DFT results

Formula & Space group & Method & Shear modulus [GPa] & Elastic modulus (E) [GPa] \\
\hline
BiInMg$_2$N$_4$ & #31 & r²SCAN & 57 & 147 \\
AuPd$_5$Sn$_3$ & #193 & r²SCAN & 36 & 99 \\
La$_4$SbTe$_2$ & #122 & r²SCAN+rVV10 & 33 & 84 \\
NaBi2FeO6 & P21 & r²SCAN+U & 56 & 144 \\
AuSr$_4$Zn$_3$ & #123 & r²SCAN & 19 & 47 \\
GePd$_2$Sr$_2$ & #43 & r²SCAN & 24 & 63 \\
pyrochlore Ca$_2$O$_7$Sb$_2$ & - & r²SCAN & 105 & 259 \\
Li3Co2GaO6 & P-3m1 & r²SCAN+U & 100 & 248 \\
H$_6$Na$_2$O$_6$Zr & #147 & r²SCAN+rVV10 & 23 & 57 \\
N$_2$Nd$_3$ & #164 & r²SCAN & 24 & 66 \\
C$_2$HfTa$_3$ & #164 & r²SCAN & 95 & 252 \\
NbTe3 & Cmcm & r²SCAN+rVV10 & 26 & 65 \\